DFT results

With r2SCAN, we obtain for Al substituting for Mo in a sheet of molybdenum ditelluride (x_Al = 6.25%) an ionization potential (IP) of 5.05 eV.
With PBEsol, we obtain for As substituting for Sb in SrRu4Sb12 [Im-3] (1/24 substitution) a substitutional energy of 0.03 eV.
With MACE-MPA-0 (machine-learned potential), we obtain for ordered Cs0.5Rb0.5NaSe0.75S0.25 [I4mm] a S-wave velocity of the polycrystalline material of 1.758 km s⁻¹ and a Debye characteristic temperature from elastic data of 183.1 K.
With PET-OMat-S (machine-learned potential), we obtain for Ba4Ni7PtP12 [P-1] a formation energy of -0.69 eV atom⁻¹.
Calculations on a 2D slab of ordered ScOCl0.5Br0.5 [Pmm2] (3-layer-thick film) with HSE06+D3 yield a mean nearest-neighbor separation of 2.245 Å, a z_max − z_min of the atomic positions of 23.02 Å and an average interlayer spacing of 8.680 Å.
Calculations on Cd substituting for La in hexagonal La2O3 [P-3m1] (1 in 18) with LDA (remark: doubtful: it includes the strain energy of another functional's geometry) yield a substitutional energy of 8.09 eV.
Calculations on a 2D slab of Bi2Sb4S4Te5 [Cm] (2-layer-thick film) with optPBE-vdW yield an ionization potential (IP) of 5.21 eV.
With HSE06, we obtain for a (0001) film of TaNb2Co9 (about 12 Å thick (on the ordered crystal's own axes), with Al for the outermost Co) (remark: doubtful) an E_vac − EF of 4.30 eV.
With PBEsol, we obtain for a (001)-oriented surface of Ti4MnSe8 [F-43m] (15.5-Å-thick slab) a DOS near EF (about ±0.2 eV) of 0.603 states/eV per atom, a spin polarisation near the Fermi level of 9.54 % and a maximum spin magnetic moment on a single atom of 4.037 μ_B.
With HISS, we obtain for a (110)-oriented surface of Rb3As2 [C2/c] (18.9-Å-thick slab) a DOS near EF (about ±0.2 eV) of 0.677 states/eV per atom.
With HSE06, we obtain for YCuO2 [C2/m] an average volume per atom of 15.3 Å³/atom.
With r2SCAN+D3(BJ), we obtain for the (100) surface of In4GaP5 [I-4m2] (4.1 Å film) an EA of 3.78 eV.
With MACE-MPA-0 (machine-learned potential), we obtain for a (11-20)-oriented surface of rhombohedral neodymium oxyfluoride (5.9-Å-thick slab) a surface energy γ of 0.99 J/m2.
Calculations on Ag2ZnSiS4 [C2] with DD-RSH-CAM yield a calculated band gap of 3.36 eV. Experiment gives Ag2ZnSiS4 (monoclinic, Pc) a band gap of 3.28 eV (direct).
Calculations on a neutral Zn antisite on the Mg site in Mg2CoZn3 [R-3m] (24-atom host supercell, chemical potentials taken from the elemental phases) with MACE-MPA-0 (machine-learned potential) yield an E_form of 0.42 eV.
With HSE06, we obtain for the (10-10) surface of Hf3Ti3GeSi2 [P-62m] (6.0 Å film) a DOS near EF (about ±0.2 eV) of 0.825 states/eV per atom.
With r2SCAN+D3(BJ), we obtain for Li substituting for Na (site 1 of 2) in KNa2LaCl6 [R3] (1/6 substitution) (remark: doubtful: it includes the strain energy of another functional's geometry) a substitutional energy of 0.15 eV.
With HSE06, we obtain for TaNiRh [C2] (remark: doubtful) a calculated band gap of 0.00 eV.
With HSE06, we obtain for the (010) surface of PdNi2Ge2 [Pm] (5.5 Å film) an E_vac − EF of 4.77 eV.
Calculations on CaY2Au2CuIn3 [Cm] with r2SCAN yield a DOS near EF (about ±0.4 eV) of 0.440 states/eV per atom.
With BEEF-vdW, we obtain for Ca2CuAgCoO2S2 [I-4m2] (remark: doubtful: it includes the strain energy of another functional's geometry) a formation energy referenced to the I4/mmm phases of Ca2Cu2CoO2S2 and Ca2Ag2CoO2S2 of 27.34 meV per atom.
Calculations on a 2D slab of HfSn3S4Se4 [Cm] (2-layer-thick film) with HSEsol+SOC yield an EA of 5.69 eV.
Calculations on YRhBi2 [C2/m] with PBEsol yield a Debye characteristic temperature from elastic data of 163.6 K.
With HSE06, we obtain for ordered AcOBr0.25Cl0.75 [I4mm] a calculated band gap of 5.77 eV.